r2SCAN on HSE06 geometries predicts that the Li_Zn-N_O complex in wurtzite ZnO (-1 charge state, S = 1/2, near-C3v symmetry) has a combined contribution of all lithium atoms to the net spin magnetisation of 0.04 electrons, a combined contribution of all nitrogen atoms to the net spin magnetisation of 0.82 electrons, a combined contribution of all oxygen atoms to the net spin magnetisation of 0.09 electrons and a combined contribution of all zinc atoms to the net spin magnetisation of 0.05 electrons.
hybrid DFT (HSE06) predicts that the Li_Mg-V_O complex in rocksalt MgO (spin-1/2 center with net charge 0 and nearly C4v symmetry) has a combined contribution of all lithium atoms to the net spin magnetisation of 0.08 electrons, a combined contribution of all magnesium atoms to the net spin magnetisation of 0.69 electrons and a combined contribution of all oxygen atoms to the net spin magnetisation of 0.23 electrons.